DFT results

Formula & Space group & Functional & Remark & Effective mass of electrons [m_0] \\
\hline
InAl5P6 & P3m1 & LAK & - & 0.38 \\
CsLiS & R-3m & mBEEF & - & 0.60 \\
RbAg$_{2}$H$_{3}$ & Immm & r2SCAN meta-GGA & - & 0.24 \\
CsVOBr$_{4}$ & C2 & mBEEF & doubtful & 4.47 \\
CdSnO$_{3}$ & P2$_{1}$/m & r2SCAN meta-GGA & - & 0.23 \\
Al4PAs2Sb & R3m & SOGGA & doubtful: the gap is so narrow that the bands may be inverted & 0.32 \\
CdZn$_{2}$Te$_{3}$ & Cc & DFT (PBEsol) & - & 0.07 \\
MgAg$_{2}$SiS$_{4}$ & Pmn2$_{1}$ & r2SCAN meta-GGA & - & 0.25 \\
Rb$_{2}$Sb$_{2}$STe$_{3}$ & P1 & TASK & - & 0.69 \\
Li$_{2}$HgSiSe$_{4}$ & I-42m & r2SCAN meta-GGA & - & 0.19 \\
Rb$_{2}$K$_{3}$LiO$_{2}$Te & Pmm2 & r2SCAN+D4 & - & 0.44 \\
FrRbK2OCl2 & I4mm & SCAN+rVV10 & - & 0.41 \\
Ba$_{3}$Sc$_{4}$O$_{9}$ & R-3 & r2SCAN meta-GGA & - & 1.81 \\
AgMgBO$_{3}$ & P-1 & r2SCAN meta-GGA & - & 0.50 \\
BiAlSb$_{2}$S$_{6}$ & R3m & r2SCAN+D3(BJ) & doubtful & 0.35 \\
CuAl$_{3}$P$_{2}$Se$_{2}$ & P-4m2 & DFT-LDA & doubtful & 0.40 \\
Cd$_{2}$Si$_{2}$As$_{3}$N & C2 & r2SCAN meta-GGA & - & 0.11 \\
MgCd$_{5}$HfO$_{8}$ & Immm & HLE16 & - & 0.29 \\
Ga$_{2}$AlNP$_{2}$ & I-4m2 & rSCAN & - & 0.20 \\
K$_{5}$H$_{4}$Br & Immm & DFT (PBEsol) & - & 0.61 \\
Sn$_{3}$P$_{4}$ & P-43m & AK13 & doubtful & 0.29 \\
scheelite LuNbO$_{4}$ & - & TASK & doubtful & 2.54 \\
NaLaSe$_{2}$ & P-3m1 & DFT (PBEsol) & doubtful & 0.96 \\
RbLiMgTe2 & I-4m2 & optPBE-vdW & - & 0.21 \\